Q: What does PET-OMAD-S (machine-learned potential) give for Cd5S3Te2 (C2)?
A: The bulk modulus is 51 GPa.

Q: What does r2SCAN+rVV10 give for CuLaCa (Cmcm) (on the lattice of CaLaNi)?
A: The density of states within about 0.2 eV of the Fermi level is 0.950 states/eV per atom.

Q: What does SevenNet-0+D3(BJ) (machine-learned potential) give for Mg4CsP2As (P4/mmm)?
A: The shear modulus (Hill average) is 15.39 GPa, the Young's modulus (Hill average) is 37.35 GPa, the elastic constant C11 is 82.71 GPa, the elastic constant C12 is 17.94 GPa, the elastic constant C13 is 7.17 GPa and the elastic constant C33 is 18.07 GPa.

Task: estimate the hybrid DFT (HSE06) result for Ni2Co3 (C2/m) (remark: doubtful: the cell isn't fully relaxed).
Answer: theoretical band gap 0.00 eV

Q: What does SevenNet-0 (machine-learned potential) give for CuPtHf4 (P4/mmm)?
A: The shear modulus (Hill average) is 25.48 GPa, the Young's modulus (Hill average) is 71.98 GPa, the elastic constant C11 is 169.5 GPa, the elastic constant C12 is 125.8 GPa, the elastic constant C13 is 120.0 GPa and the elastic constant C33 is 163.6 GPa.

Task: estimate the mBEEF result for Hg5Se3Te2 (R3m).
Answer: volume 31.7 Å³/atom

Task: estimate the hybrid DFT (HSE06) result for Au3Sn4 (C2/m).
Answer: theoretical band gap 0.00 eV

Task: estimate the DFT-PBEsol result for Hg3Ti2Hf (P4/mmm) (remark: without LO-TO splitting).
Answer: highest zone-center phonon frequency 200 cm-1

Q: What does GAM give for BiBaRb (P63/mmc)?
A: The shear modulus (Hill average) is 9.81 GPa, the Young's modulus (Hill average) is 24.37 GPa, the elastic constant C11 is 29.45 GPa, the elastic constant C12 is 12.86 GPa, the elastic constant C13 is 9.00 GPa and the elastic constant C33 is 23.00 GPa.

Task: estimate the PBE0 result for GaBNAs (P-6m2) (at 1 GPa).
Answer: theoretical band gap 1.03 eV

Task: estimate the PET-MAD-S 1.6 (machine-learned potential) result for Sr2RaSe3 (P-3m1) (+1% biaxial strain in the (11-20) plane).
Answer: energy relative to the unstrained cell 1.630 meV/atom and mean in-plane stress, positive in tension 0.751 GPa

Q: What does hybrid DFT (HSE06) give for AlRu2Sc2 (Immm)?
A: The bulk modulus is 133 GPa.

Q: What does DFT (r2SCAN) give for B3PAsSb (P3m1) (remark: without LO-TO splitting)?
A: The highest zone-center phonon frequency is 760 cm-1.

Q: What does rVV10 give for Hf3TeSe5 (P31m)?
A: The lowest optical phonon at the zone centre (negative if imaginary) is 50.58 cm⁻¹.

Task: estimate the rVV10 result for Al2Co3Hf (P4/mmm) (remark: doubtful: it includes the strain energy of another functional's geometry).
Answer: formation energy -0.49 eV/atom

Task: estimate the optB86b-vdW result for SiSTe (R-3m) (+0.75% biaxial strain in the (0001) plane).
Answer: theoretical band gap 0.00 eV

Task: estimate the hybrid DFT (HSE06) result for Sn2YCd (P4/mmm).
Answer: formation energy -0.48 eV/atom

Q: What does PBEsol+DMFT give for NiCdC2O6 (R-3)?
A: The largest lasting moment of a d shell in the paramagnet is 1.878 μB and the largest instantaneous moment of a d shell is 1.910 μB.

Q: What does hybrid DFT (HSE06) give for K2NiF4-type ZrBa2O4 (-4.5% biaxial strain in the (001) plane, other dimensions held)?
A: The theoretical smallest direct gap is 4.953 eV, the energy relative to the unstrained cell is 71.45 meV/atom and the mean in-plane stress, positive in tension is -17.20 GPa.

Task: estimate the hybrid DFT (HSE06) result for In3Al2N4As (R3m) (-2% biaxial strain in the (10-10) plane).
Answer: density of states within about 0.2 eV of the Fermi level 0.045 states/eV per atom, energy relative to the unstrained cell 8.748 meV/atom and mean in-plane stress, positive in tension -4.593 GPa

Task: estimate the optB88-vdW result for scheelite-type VLuO4 (remark: doubtful: it includes the strain energy of another functional's geometry).
Answer: formation energy -3.33 eV/atom

Q: What does TASK give for Pd6NbSb (P4/mmm)?
A: The density of states within about 0.2 eV of the Fermi level is 0.516 states/eV per atom.

Q: What does DFT-PBEsol give for ZnCuScMg (F-43m)?
A: The formation energy is -0.26 eV/atom.

Q: What does hybrid DFT (HSE06) give for AlLi2NaF6 (R-3)?
A: The theoretical smallest direct gap is 10.05 eV.

Q: What does hybrid DFT (HSE06) give for Tl6Si5 (R-3c)?
A: The shear modulus (Hill average) is 25.89 GPa, the Young's modulus (Hill average) is 65.82 GPa, the elastic constant C11 is 78.77 GPa, the elastic constant C12 is 30.28 GPa, the elastic constant C13 is 30.67 GPa and the elastic constant C33 is 91.63 GPa.

Task: estimate the LDA+SOC result for TiV2SiC4 (P3m1) (on the lattice of Ta2TiSiC4).
Answer: density of states within about 0.2 eV of the Fermi level 0.669 states/eV per atom

Q: What does DD-r2SCANH give for SrCaNCl (R-3m)?
A: The theoretical band gap is 4.05 eV.

Q: What does DFT-PBEsol give for Ti2MoSi (P42/mmc)?
A: The volume is 14.6 Å³/atom.

Task: estimate the WC result for BaSrCuO2Se (I4/mmm).
Answer: density of states within about 0.4 eV of the Fermi level 0.349 states/eV per atom

Task: estimate the DFT-PBEsol result for TlKSe3 (Cmc21).
Answer: shear modulus (Hill average) 9.71 GPa, Young's modulus (Hill average) 25.57 GPa, Poisson's ratio (Hill average) 0.317, longitudinal speed of sound in a polycrystal 2.527 km/s, transverse speed of sound in a polycrystal 1.309 km/s and elastic Debye temperature 143.4 K

Task: estimate the optB88-vdW result for W4SeTe7 (Cm) (+0.8% uniaxial strain along [001]).
Answer: theoretical band gap 0.76 eV

Q: What does SOGGA give for Mg2CaBN3 (P63/mmc)?
A: The density of states within about 0.4 eV of the Fermi level is 0.210 states/eV per atom.